Calculated properties

Compound & Space group & Theory & 2p-projected electron count per O site in the occupied bands & Mean energy of the filled oxygen 2p states measured from the valence band edge [eV] \\
\hline
Ba$_3$(SeO$_3$)$_2$I$_2$ & C2/c & r2SCAN & 5.1 & -2.59 \\